DFT results

| Formula | Case | Method | Remark | ¹¹⁵In quadrupolar coupling constant C_Q [MHz] |
|---|---|---|---|---|
| InGaZnO4 quenched into the amorphous state at 270 K ps⁻¹ | In atom (bonded to 6 O; 3.59 Å from the defect) at interstitial H (charge -1; as H on metal; nearest metals Ga at 1.6 Å, Ga at 2.3 Å, In at 2.5 Å, Ga at 3.0 Å and Ga at 3.2 Å) | HSE06 on r²SCAN geometries | such values missed their lab check, which had only other elements; a learned potential made the glass; usually not the lowest form at this charge | -45 |